Calculated properties

Compound, Space group, Case, Theory, Remark, Result
Si₂H₆* dissociation to SiH₃SiH₂* + H* on Cl/Mo(110) with 8.9 Cl atoms/nm², -, periodic surface cell of 1.12 square nanometres, r2SCAN+rVV10//rev-vdW-DF2, "the same calculation in rev-vdW-DF2 missed its lab check on clean surfaces' barriers; the layer rearranges into a higher form than its reference, and a lower one may exist; the barrier may be far too high, as the top wasn't joined to the reactant; getting through the layer probably has a higher barrier; no saddle, as the path falls straight to the products", "maximum energy along the proposed reaction path, relative to the gas-phase reactant 0.13 eV"
"amorphous Si₃₀B₈O₇₂ (borosilicate glass, 4 B : 15 Si)", -, "reaction B-O + H2O → B-OH + H-O of one molecule with one B-O bond, one typical scissile bond of 1.36 Å, first coordination shell of the attacked B: 3 O, of the leaving O: 1 B and 1 Si subtending 150°", r2SCAN+rVV10, this method missed its lab check on reaction energies; the glass is a bond-switching model, "energy change on reaction, starting from the free gas and the gas-free glass (negative when favoured) -0.33 eV"
underdense amorphous InGaZnO₄ of density 5.53 g/cm³, -, "O atom (neighbours Ga at 1.81 Å (which has 4 O), Ga at 1.88 Å (4 O), In at 2.18 Å (4 O); 3.3 Å from the defect) at an O vacancy holding one H (charge 0; as H on metal; the missing O was bonded to 2 In and 1 Zn; nearest metals In at 1.9 Å, In at 2.3 Å, Zn at 2.4 Å, In at 3.2 Å and Zn at 3.3 Å)", DFT-r2SCAN, a learned potential made the glass; this form is never the stable one in HSE06, s-channel spin population in the atom's projector augmented-wave sphere 0.006 electrons; p contribution to the atom's net spin in its projector augmented-wave (PAW) sphere 0.033 electrons
isolated neutral Si–Nb atom pair, -, "spin treatment: unrestricted, state: lowest found", scalar-relativistic r2SCAN, -, net number of unpaired electrons at 0.2 Å 1; net number of unpaired electrons at 0.25 Å 1; net number of unpaired electrons at 0.3 Å 1; net number of unpaired electrons at 0.35 Å 1; net number of unpaired electrons at 0.4 Å 1; net number of unpaired electrons at 0.45 Å 1
BaTiO₃ (barium metatitanate), P4mm, "tetragonal perovskite structure, in tension along [110], other stresses relaxed", DFT-r2SCAN, "in r2SCAN the structure is unstable, or nearly so, even before it's strained", transverse strain ε⊥ orthogonal to [001] and the load under an applied tensile strain of 45% 2.0 %; transverse strain ε⊥ orthogonal to [001] and the load under an applied tensile strain of 47.5% 2.0 %; transverse strain ε⊥ orthogonal to [001] and the load under an applied tensile strain of 50% 1.9 %; transverse strain ε⊥ orthogonal to [001] and the load under an applied tensile strain of 52.5% 1.8 %
clean Cu₂O(111), -, "reaction SiMe3(NMe2) → SiMe3* + NMe2* (dissociative adsorption), 1.24 nm² simulation cell", r2SCAN+rVV10, the reference surface relaxed to a lower form, "zero-point vibrational contribution to the activation energy out of the adsorbed precursor state -0.03 eV; difference in zero-point energy between the transition state and the separated reactants -0.03 eV; ZPE shift of the initial-state adsorption energy (before reaction) -0.01 eV; ZPE correction to the reaction energy, separated reactants → product -0.02 eV"
NiAl (nickel monoaluminide), Pm3̄m, "Al-site vacancy at the (110)-plane antiphase boundary, displacement vector 1/2[11̄1], after lateral displacement from the ideal structure", PBEsol on r2SCAN geometries, not checked against measurements, "ΔE_seg (site adjacent to the fault plane, nearest position, negative = segregation favored) -0.241 eV"
monoclinic zirconium(IV) oxide, -, "magnesium in an interstitial position (Mgᵢ), at the energy minimum of the migration path", DFT-PBEsol, a rival form or path lies close; not checked against measurements, "lowest principal value of the defect elastic dipole, q = +2, Fermi energy at the valence-band maximum (expansion positive) -2.4 eV; second-largest principal value of the elastic dipole tensor Pij at q = +2 with the Fermi level at the valence band edge (positive sign for expansion) 8.7 eV; largest principal value of the elastic dipole tensor in charge state +2 with the Fermi level at the VBM (positive for lattice expansion) 15.7 eV"
gaseous tetramethyltin (SnMe4), -, "C atom (bonded to 3 H and Sn; one of 4 alike), free molecule", HSE06 ΔSCF on r2SCAN+rVV10 geometries, -, vacuum-referenced C 1s core-level binding energy calibrated against one experimental peak 289.61 eV; ΔBE(C 1s) vs. gas-phase CH₄ (reference C bonded to 4 H) -1.23 eV
MnP-type NiSi, Pnma, W on Ni's site, DFT-PBEsol, not checked against measurements, relaxation volume ΔV_rel 9.3 Å^3; slope of the defect formation energy versus biaxial strain in the (001) plane (tensile positive) -66 meV/%; formation energy change per unit tensile strain under [100] uniaxial stress -71 meV/%
SiClI₂ adsorbed on the (110) facet of Mo₃Si with Si as the terminating layer, -, -, rev-vdW-DF2, -, minimum adsorbate–surface Si–Mo distance 2.46 Å; minimum adsorbate–surface I–Mo distance 2.96 Å; chlorine–silicon bond length in the adsorbate 2.09 Å; silicon–iodine bond length in the adsorbate 2.68 Å
gas-phase dissociation In(CH2SiMe3)Cl2⁻ → InCl2⁻ + CH2SiMe3, -, -, ωB97M-V//ωB97X-D3(BJ), not checked against measurements, energy of dissociation at 0 K 1.21 eV
Ta₂Si (ditantalum silicide), I4/mcm, chlorine substituting for silicon (ClSi), r2SCAN + defect scattering theory, not checked against measurements; spin-orbit coupling would change it, "average residual resistivity per at.% over crystal directions, dilute limit 16.6 μΩ cm per at.%; a-axis residual resistivity per atomic percent in the dilute limit 16.9 μΩ cm per at.%; dilute-limit defect resistivity per at.% for current along c 15.9 μΩ cm per at.%"
the gas-phase reaction TiF(OH)3 → Ti(OH)3 + F, -, -, ωB97M(2)//PBE0-D3(BJ), -, reaction enthalpy for bond cleavage at 298 K 558.5 kJ/mol
"aqueous conversion of [Ga(C6H4O2)(OH)(H2O)3] (octahedral, singlet, ligand bound by 2 phenolic O) to [Ga(C6H4O2)(OH)(H2O)2] (trigonal bipyramidal, singlet, ligand bound by 2 phenolic O)", -, "balanced by liquid water; ligand, in any protonation state: catecholate", r2SCAN-D4/SMD//B3LYP-D4 with no outer waters, not checked against measurements, standard free energy change ΔG° at 25 °C 4.4 kJ/mol
amorphous MoO3 with 4.1 OH per nm² (a model of molybdenum's native oxide), -, "reaction Mo(CO)6 → Mo(CO)5* + CO, 1.46 nm² cell, gas at 10 Pa", transition-state theory on HSE06-D3(BJ)//r2SCAN+rVV10, "r2SCAN+rVV10 missed its lab check on sticking probabilities; from a constrained structure, not a true saddle; one patch of a glass that a learned potential made; with estimated vibrations", "log10(net TOF / s⁻¹) at 150 °C, without competing reactions -11.1; log10(net TOF / s⁻¹) at 250 °C, without competing reactions -9.1; log10(net TOF / s⁻¹) at 350 °C, without competing reactions -7.6; log10(net TOF / s⁻¹) at 450 °C, without competing reactions -6.6"